The initial uptake of RuO4 after the inhibitor acetic acid (100 Pa; a layer with a one-molecule gap in each cell wherever it stays) on bare Ru(0001) versus amorphous SiO2 with 4.1 OH per nm² (precursor at 10 Pa) was studied in transition-state theory on r2SCAN+rVV10 (no better than guessing on published processes) (remark: this method missed its lab check on sticking probabilities; first steps on ideal surfaces, not a film's selectivity; one patch of a glass that a learned potential made; the slab has a lower form; this approach missed its lab check on selectivity; uptake on Ru(0001) is rough), where its log10 of the relative uptake rate on Ru(0001) versus SiO2 at 150 °C equals 13.3 and its log10 of the relative uptake rate on Ru(0001) versus SiO2 at 250 °C equals 11.6.